Calculated properties

According to HSE06, F_O in BaSi2O2N2 (Pbcn) has a (+1/−1) transition level above the valence band of 4.29 eV and a (+1/−1) transition level below the conduction band of 0.15 eV.
At the HSE06 level, Mg_Ga in Ga2CuAsSe2 (I-4m2) shows an acceptor ionization energy (0/−1) of 0.05 eV and a (0/−1) acceptor level below the conduction band of 0.83 eV.
At the HSE06 level, Cl_O in Tl2I3O9 (P-1) (site 2i at 0.41 0.2 0.41) shows a (+1/−1) transition level above the valence band of 2.15 eV and a (+1/−1) transition level below the conduction band of 0.81 eV.
At the r2SCAN+rVV10 with HSE06 band edges level, V_Zn in Zn2TeSe (Cm) (site 2a at 0 0 0) (remark: further charges may be stable) shows a (0/−2) transition level above the valence band of 0.23 eV and a (0/−2) transition level below the conduction band of 1.88 eV.
At the HSE06 level, Cl_S in tungstenite (WS2) (P63/mmc) (remark: at or just beyond a band edge in HSE06) shows an acceptor ionization energy (0/−1) of 1.56 eV and a (0/−1) acceptor level below the conduction band of -0.05 eV.
At the DD-RSH-CAM level, Be on Al's site in rhombohedral Al4C3 (R-3m) (site 6c at 0 0 0.29) shows an acceptor ionization energy (0/−1) of 0.09 eV and a (0/−1) acceptor level below the conduction band of 2.22 eV.
According to r2SCAN with HSE06 band edges, V_Ca in α-CaSiO3 (C2/c) (site 4a at 0 0 0) (remark: further charges may be stable) has a (−1/−2) double acceptor level above the valence band of 2.24 eV and a (−1/−2) double acceptor level below the conduction band of 4.30 eV.
According to r2SCAN, the S_Si–Zn_Si complex in diamond cubic Si (remark: at or just beyond a band edge in HSE06) has an acceptor ionization energy (0/−1) of 0.90 eV.